Calculated properties

Crystal & Theory & Remark & Dissociative adsorption barrier of gas-phase N₂ (RPBE) [eV] & Dissociative chemisorption energy of N₂ with fragments on neighbouring sites at the RPBE level [eV] & N₂ dissociation TS energy (RPBE) [eV] \\
\hline
chalcopyrite GeSb₂Zn(110) slab & RPBE & on (110), nearest to Ge and Zn & 3.99 & 2.80 & 3.987 \\